Calculated properties

r2SCAN run on B2Mg2Rh5V [P4/mbm] (remark: the magnetic order is undecided) finished: net spin moment = 0.00 Bohr magnetons per atom
r2SCAN run on chromium(II) selenide [P4_2/mmc] finished: calculated E_gap = 0.82 eV
r2SCAN run on CuIr2LiMn4Pt4 [P4/mmm] finished: B_0 = 175 GPa
r2SCAN+rVV10 run on Au2F6O2 [C222_1] finished: ρ = 5.58 g/cc, formation energy ΔE_cp relative to the most competing phases = 23 meV per atom, E_coh = 2.78 eV per atom